First-principles data

Pt3Lu2Si5 (Ibam)
functional: r²SCAN
volume: 16.6 Å³ per atom

V2HgO6 (C2/m)
functional: r²SCAN
net moment: 0.00 μB per atom

MnSiF6 (R-3)
functional: PBE+U
largest atomic moment: 4.31 μB
magnetisation: 0.00 T
lead of parallel spins over the best other order: -1 meV per magnetic atom

double perovskite YBa2SbO6
functional: r²SCAN
density: 6.44 g/cm³
cohesive energy: 5.73 eV/atom